1. amorphous InGaZnO4, O atom (bonded to 1 In, 1 Ga and 2 Zn; 3.69 Å from the defect) at an O vacancy (charge +2; the missing O was bonded to 1 Ga and 2 Zn; nearest metals Zn at 2.6 Å, Zn at 2.8 Å, Zn at 2.9 Å, Ga at 2.9 Å and Ga at 3.5 Å): r2SCAN (remark: such values missed their lab check; a learned potential made the glass) quadrupole coupling C_Q of ¹⁷O 3.69 MHz, field-gradient asymmetry η 0.53